DFT results

Mn2Au3 in Fmmm, neutral Mn antisite on the Au site (14-fold site), 30-atom cell by r2SCAN meta-GGA => DOS within ~0.4 eV of EF 0.395 states/eV per atom, spin polarisation of the electronic states near the Fermi level -4.93 %, net magnetic moment of the simulation cell (spin only) 4.427 Bohr magnetons, highest spin moment of any atom 4.138 Bohr magnetons
ordered TlBr0.8I0.2 in I4/mmm by BEEF-vdW => directional harmonic mean hole mass ⟨1/mh*⟩⁻¹ 0.402 m₀
A15 Cr3Ge, Sn substitutional on Ge, 1 in 8 by GGA-PBEsol => substitutional energy 1.74 eV
Pb2PdCl6 in P21/c, (001) surface, 4.0 Å film by HISS+SOC => theoretical minimum vertical band gap 3.806 eV
Pb4SnTe5 in I4/mmm, (001) facet, 16.0 Å film by HSE06 hybrid DFT => theoretical minimum vertical band gap 0.948 eV; vs observed: Pb0.8Sn0.2Te (alloy, Fm-3m): band gap = 0.21 eV (300 K, p-type, electrolyte contact, near-surface region, capacitance-voltage extrapolation)
MgCu2GeTe4 in I-42m, Ag substituting for Cu, 1 in 10 by PET-OMat-S (machine-learned potential) => substitutional energy 0.03 eV
Fe3Ir8, (100)-oriented slab, about 8 Å thick ({510} on the underlying cubic axes), with Co for the outermost Ir by HSEsol => net spin moment 1.17 μB/atom
YRh2Bi2 in Pmmn, (010) facet, 4.7 Å film by TM => theoretical bandgap 0.00 eV
Co2Au10InSn3 in Cm by PET-OMat-S (machine-learned potential) => maximum zone-centre phonon frequency ω_max of the modelled cell 159.1 cm-1
MgVO3 in Cmcm, Sb substitutional on vanadium, 1 in 6 by HISS => theoretical energy separation between the highest filled and lowest empty states 1.681 eV, net magnetic moment of the simulation cell (spin only) 4 Bohr magnetons, highest spin moment of any atom 0.788 Bohr magnetons
Sr2AuCu in P21/m, (100) facet, 11.5 Å film by GGA-PBEsol => vacuum work function 2.99 eV
GdCd3 in P63/mmc, (10-10) facet, 11.4 Å film by PBEsol+SOC => highest spin moment of any atom 6.776 Bohr magnetons, magnitude of the largest atomic orbital magnetic moment 0.288 Bohr magnetons
PtAuAg10 in Cm by PET-OMAD-S (machine-learned potential) => Voigt–Reuss–Hill shear modulus 42.71 GPa, Hill-averaged Young's modulus 115.3 GPa, maximum zone-centre phonon frequency ω_max of the modelled cell 176.4 cm-1, mixing enthalpy with respect to Amm2 AuAg5 and Amm2 PtAg5 -2.161 meV per atom, VRH Poisson's ratio 0.350, aggregate compressional wave velocity VP 3.875 km s⁻¹
CuRhGe in P-62m, Al substitutional on Ge (next to 6 Cu and 3 Rh), 1 in 9 by PET-MAD-S 1.6 (machine-learned potential) (remark: doubtful: it relaxed to a cell whose proportions differ from the given one's by over 8%) => substitutional energy -0.64 eV
MnNi6Zn in P4/mmm by GGA-PBEsol => DOS within ~0.4 eV of EF 1.191 states/eV per atom, spin polarisation of the electronic states near the Fermi level -3.20 %, highest spin moment of any atom 2.932 Bohr magnetons
FeMn2Pd2Ni3 in P2/m by AM05 (remark: not the ground state) => DOS within ~0.4 eV of EF 0.938 states/eV per atom, spin polarisation of the electronic states near the Fermi level -45.71 %, highest spin moment of any atom 3.539 Bohr magnetons
LiPoO2Br in P21/m, (010) facet, 8.2 Å film by GGA-PBEsol => theoretical bandgap 2.80 eV
Li2MnSnSe4 in I-4, Ag substitutional on Mn, 1 in 4 by r2SCAN meta-GGA => length of lattice vector a 5.893 Å, lattice parameter c 11.76 Å, mean dopant-site bond length (CN = 4) 2.623 Å, relative change in mean atomic volume -0.027 %
WTiSiGe3 in C2, (100) facet, 8.4 Å film by MGGAC => DOS within ~0.2 eV of EF 0.422 states/eV per atom
Nb2SnReSe8 in Cm by rev-vdW-DF2 => average volume per atom 22.6 A^3/atom
M-yttrium tantalate, Al substitutional on Ta, 1 in 4 by AM05 => net magnetic moment of the simulation cell (spin only) 2 Bohr magnetons, highest spin moment of any atom 0.505 Bohr magnetons
YSi2 in P6/mmm, Re substituting for Y, 12.5% Re by HISS => DOS within ~0.4 eV of EF 0.304 states/eV per atom
CdSnAsSb in R3m, (11-20) facet, 6.7 Å film by r²SCAN+SOC => DOS within ~0.2 eV of EF 0.253 states/eV per atom
In2Ga3AlAs6 in P-4m2, Sn substitutional on Ga (site 2 of 2), 1 in 6 by SCAN+rVV10 (remark: doubtful: it includes the strain energy of another functional's geometry) => substitutional energy 1.34 eV